Crystal, Space group, Method, Excess enthalpy over a mechanical mixture of R-3m SrGeF and R-3m SrSiF [meV/atom]
Sr2SiGeF2, Cm, PET-MAD-S 1.6+D3(BJ) (machine-learned potential), 3.753